Computed values

GGA-PBEsol gives a (10-10) film of Co3AuSn2 (about 11 Å thick (on the ordered crystal's own axes), with Bi for the outermost Sn) a density of states within about 0.2 eV of the Fermi level of 1.052 states/eV per atom, a spin polarisation near the Fermi level of -39.13 % and a largest spin moment on one atom of 1.332 μB.

HSE gives a (101̄0)-oriented hexagonal Co₅Fe surface [P6̄2m] (11.1 Å thick layer) (remark: doubtful: the cells may be in different spin or electronic states, so their differences needn't come from the stated change) a density of states within about 0.2 eV of the Fermi level of 0.226 states/eV per atom, a spin polarisation near the Fermi level of 3.78 % and a largest spin moment on one atom of 3.189 μB.

EV93 predicts that a (100)-oriented tetragonal Nb₄HfN₅ surface [I4/m] (7.0 Å thick layer) has a density of states within about 0.2 eV of the Fermi level of 0.429 states/eV per atom.

r²SCAN gives a (010)-oriented monoclinic Bi₃SbTe₂ surface [C2/c] (13.9 Å thick layer) a density of states within about 0.2 eV of the Fermi level of 0.490 states/eV per atom.